Task: estimate the B3LYP-D4/C-PCM result for the fourth intermediate in the aqueous cleavage of the Si-N bond of Si(NH2)2(OH)-N(SiH3)2 (a cluster model of silicon nitride) by HF2⁻ with NH4⁺ (3 further explicit waters, etchant at 1 mol/L, its parts already together, associative path; at this point: adduct).
Answer: Si-N distance (bond to the leaving group) 1.851 Å

Q: What does ωB97X-D3(BJ) give for the product complex of the gas-phase ligand exchange Ta((CH3)3CN)(N(CH3)2)3 + SiH2I2 → Ta((CH3)3CN)(N(CH3)2)2I + SiH2IN(CH3)2 (singlet)?
A: The Si-N distance (bond that the reaction forms) is 1.82 Å and the Si-N Mayer bond order (bond that the reaction forms) is 0.82.